Computed values

formula, case, method, remark, result
reaction Co(iPr-dad)2* → Co(iPr-dad)* + iPr-dad* on Co/Si-terminated CoSi2(110), "iPr-dad: 1,4-diisopropyl-1,4-diazabutadiene", harmonic transition-state theory on optB88-vdW//rev-vdW-DF2, the same calculation in rev-vdW-DF2 missed its lab check on barriers, log10 of the forward rate constant in s⁻¹ at 200 °C 4.1; log10 of the forward rate constant in s⁻¹ at 300 °C 5.3; log10 of the forward rate constant in s⁻¹ at 400 °C 6.2; base-10 logarithm of the per-site reverse rate constant in s⁻¹ at 300 °C and unit coverages -24.9; log10 of the reaction probability per gas-surface collision at 300 °C -0.1
amorphous As2Se3, "reaction As-Se + HCl → As-Cl + H-Se of one molecule with one As-Se bond, at one 2.42 Å bond picked for a low transition state, with the attacked As bonded to 3 Se, and the leaving Se to 2 As at an angle of 105° to the bond", PBE0-D3(BJ) on r²SCAN+rVV10 geometries, a learned potential made the glass, "theoretical zone-center band gap of the bare supercell before adding the molecule 2.40 eV; theoretical Γ-point electronic gap of the cell in the initial state (molecule in place, not yet reacted) 2.38 eV"
C on Si's site with added H near the interface of pseudomorphic Si0.75Ge0.25 on Si(001), 3.4 Å into the Si0.75Ge0.25 from interface 1, HISS, one site in one model; shallow levels aren't counted, "lowest-energy charge state with the Fermi level at the Si₀.₇₅Ge₀.₂₅ valence band edge 1 e; q(EF = E_CBM), Si₀.₇₅Ge₀.₂₅ -1 e"
"(1̄11) crystal plane of beta-phase ZrF₄, as a surface", "ligand transfer F* + AlH(CH3)2 → H* + AlF(CH3)2, which hands H to a top Zr atom (originally bonded to 6 F), 1.80 nm² cell", rev-vdW-DF2//r²SCAN+rVV10, not checked against measurements, "reactant adsorption energy before reaction (negative means binding) -1.30 eV; reaction energy at infinite separation of both reactants and products 0.56 eV; E(adsorbed products) − E(separated reactants) -0.89 eV; desorption energy of the gaseous reaction product 1.45 eV; ΔE (separated reactants → separated products, most stable surface structure found) 0.34 eV"
interfacial S in the Ru(0001)/N-TiN(111) coincidence interface (N-terminated TiN), "substituting on the most open Ru site, one solute atom per 1.01 nm², matched at 16:13 surface cells, rotated by 13.9°, TiN strained by 0.3% and 0.3%", r²SCAN, "not checked against measurements; an idealized interface, with no sites tried inside the TiN", segregation energy relative to a substitutional site in bulk Ru (negative = favorable segregation) -0.23 eV
m-HfO₂, "N substituting for O next to Sn substituting for Hf, charge 0, spin 1/2, on the O site with 3 Hf at a mean 2.08 Å, about C1 symmetry, nucleus: Sn with 5 O at 2.03 to 2.15 Å and 1 N at 2.06 Å, part of the defect, 2.06 Å from the atom with the most spin", HSE, this charge is never the stable one; the isotropic part lacks core polarization, a_iso(¹¹⁹Sn) 482 MHz; anisotropic ¹¹⁹Sn hyperfine coupling constant b (A∥ = a + 2b) 10.2 MHz
2-atom Co cluster on TiN(111) terminated by a complete NH layer at the positions of the next N layer, "lowest form found, unreacted with the surface", r²SCAN+rVV10, this method missed its lab check; the intact adatom is only metastable; rests on an intact structure that is metastable against reacting with the surface; an idealized termination, energy per atom to break the cluster up completely into isolated adatoms on the surface 0.07 eV; E_detach (one atom to an isolated adatom) 0.14 eV
oxygen vacancy in amorphous In–Ga–Zn–O (In:Ga:Zn = 1:3:6), 154-atom sample no. 2, HSE06 (relaxed in HSE06) + transition-state theory with r²SCAN prefactors, a learned potential made the glass; not checked against measurements; corrected for the glass's own relaxation, "log10 of the diffusion prefactor in cm²/s (charge +2, 100 to 400 °C) -0.7"